Simulation summary

Formula & Symmetry & Functional & Result \\
\hline
triclinic C16H12N3O4Re & P-1 & r²SCAN+rVV10 & 2p-projected electron count per N site in the occupied bands 3.6; barycentre of the filled part of the N 2p band referenced to the valence band edge E_v -5.00 eV; 1s-projected electron count per H site in the occupied bands 0.7; barycentre of the filled part of the H 1s band referenced to the valence band edge E_v -6.08 eV; 5d-projected electron count per Re site in the occupied bands 5.7; barycentre of the filled part of the Re 5d band referenced to the valence band edge E_v -2.54 eV \\
tetragonal Cu4SrAsP2 & P4/mmm & r2SCAN & Fermi-level density of states 0.30 per eV per atom \\
monoclinic NiBiLa2O6 & P2_1/c & r²SCAN+U & absolute value of eQV_zz/h at the bismuth nucleus 58.4 MHz; highest pure quadrupole resonance frequency of bismuth 9.03 MHz; main component V_zz of the EFG tensor at Ni -0.74 ×10²¹ V/m²; asymmetry parameter of the electric field gradient at Ni 0.65; absolute value of eQV_zz/h at the nickel nucleus 2.88 MHz; highest pure quadrupole resonance frequency of nickel 1.54 MHz \\
hexagonal BiInZr4N2 & P-6m2 & r2SCAN & optical dielectric constant (real part, 633 nm) -2.1; imaginary permittivity ε″ at 633 nm 26 \\
BaNbO2N & P4/mmm & r²SCAN shifted to the HSE06 gap & refractive index at 589 nm (E ⊥ c) 2.37; refractive index along the c axis at 589 nm 4.20 \\
monoclinic SnCs3Cl6 & P2_1/c & r²SCAN+rVV10 & Sn spin moment magnitude (with SOC) 0.26 μB \\
Sr2Ag3AuGa4 & P-4m2 & r2SCAN & interband part of Im ε(ω) at a photon energy of 0.5 eV 110; interband part of Im ε(ω) at a photon energy of 0.75 eV 42; interband part of Im ε(ω) at a photon energy of 1 eV 34; interband part of Im ε(ω) at a photon energy of 1.25 eV 27; interband part of Im ε(ω) at a photon energy of 1.5 eV 22; interband part of Im ε(ω) at a photon energy of 2 eV 11 \\
hexagonal Ni6MgP4 & P-6m2 & r2SCAN & bulk resistivity times mean free path along the axis where the product is largest 18.0 ×10⁻¹⁶ Ω m² \\
monoclinic C12H8Cl2N2Pb & C2/c & r²SCAN+rVV10 & conduction-band effective mass 1.80 m_0 \\
monoclinic Hg3Cs2F8 & C2/m & r²SCAN shifted to the HSE06 gap & refractive index at 589 nm in a direction 7° from the a axis 1.56; RI at 589 nm (close to the ab-plane normal) 1.58; refractive index at 589 nm for light polarized along b 1.59 \\
monoclinic RuLi4SbO6 & C2 & r²SCAN shifted to the HSE06 gap & calculated absorption onset relative to the band gap 0.00 eV; direct absorption onset at α = 10 μm⁻¹ 2.33 eV; 589 nm absorption coefficient due to k-conserving transitions 0.00 per μm; ideal solar cell efficiency η (thickness L = 0.5 μm, direct absorption) 12.5 % \\
rhombohedral AuPtRh2Mg4 & R-3m & r2SCAN & calculated band gap with SOC 0.00 eV \\
orthorhombic Mo14VNb & Cmmm & r2SCAN & volume-normalized absorption cross section of a small nanosphere in water (400–700 nm) 9.4 μm²/μm³; volume-normalized absorption cross section of a small nanosphere in water (700–1350 nm) 4.0 μm²/μm³ \\
orthorhombic AlFeCuO4 & C222_1 & r²SCAN+U & electron effective mass m_e* along the a direction 7.2 m_0; conduction-band effective mass along c 16 m_0 \\
rhombohedral YBaSe2 & R3m & r²SCAN+rVV10 & interband part of Im ε(ω) at a photon energy of 3 eV 0.94; interband part of Im ε(ω) at a photon energy of 5 eV 5.1 \\
cubic InAgCu2 & Fm-3m & r2SCAN & average QTAIM atomic volume of Cu 13.3 Å³; average QTAIM atomic volume of Ag 17.2 Å³; average QTAIM atomic volume of In 17.3 Å³ \\
triclinic Co8YCaBa2O14 & P1 & r²SCAN+U & elastic constant C24 0.1 GPa; elastic constant C25 -0.2 GPa; elastic constant C26 -0.9 GPa; elastic constant C34 -1.3 GPa; elastic constant C35 0.6 GPa; elastic constant C36 1.2 GPa \\
orthorhombic Cr2MgO6 & Amm2 & r²SCAN+U & mean-field ordering temperature 144 K; T_CW 144 K \\
orthorhombic CdAgRb2Cl5 & Cmc2_1 & r²SCAN+rVV10 shifted to the HSE06 gap & long-wavelength index of refraction 1.74; clamped-ion dielectric permittivity ε(∞) 3.03; n(589 nm) 1.77; long-wavelength Δn 0.012; birefringence at a wavelength of 589 nm 0.014; ν_d 37 \\
rhombohedral Ti3CrSe8 & R-3m & r²SCAN+rVV10 & average volume per atom 22.2 Å³ per atom \\
tetragonal IrFe2O6 & P4_2/mnm & HSE06 & maximum magnitude of the atomic-sphere moment μ(Fe) 3.93 μB; maximum magnitude of the atomic-sphere moment μ(Ir) 1.10 μB; maximum magnitude of the atomic-sphere moment μ(O) 0.14 μB \\
orthorhombic VBaOF4 & Pca2_1 & HSE06 & calculated band-gap energy 3.09 eV \\
triclinic SrBa3Sb2O9 & P-1 & r2SCAN & hole effective mass at 8° from the b axis 5.4 m_0; hole eff. mass (13° from bc-plane normal) 11 m_0; effective mass of holes at 12° to the c-axis 24 m_0 \\
monoclinic Zr4Sr4O11 & Pm & HSE06 & calculated band-gap energy 0.74 eV \\